With DFT-PBEsol, we obtain for MgCd5Se4Te2 in P31m (remark: without LO-TO splitting) a highest Γ-point phonon frequency of 258 1/cm.